First-principles data

1. Sc6Se5 (C2/m), (10-1) surface: r2SCAN+rVV10 E_surf 0.62 J m⁻²
2. LaRu2SiC(112) (Cmcm, No. 63): DFT (r2SCAN) E_surf 1.47 J m⁻²
3. brannerite-type magnesium metavanadate(11-2): DFT (r2SCAN) E_surf 0.94 J m⁻²
4. BiAl2S4(110) (P4/nnc, No. 126): r2SCAN+rVV10 E_surf 0.47 J m⁻²
5. BiScTe3(11-20) (R3m, No. 160): r2SCAN+D4 E_surf 0.62 J m⁻²
6. Zr7N8(120) (P-1, No. 2): DFT-PBEsol E_surf 1.48 J m⁻²
7. Y2InN(20-21) (P6_3/mmc, No. 194): DFT (r2SCAN) E_surf 1.07 J m⁻²
8. ScPd2In4 (P4/mmm), (100) surface: DFT (r2SCAN) E_surf 0.96 J m⁻²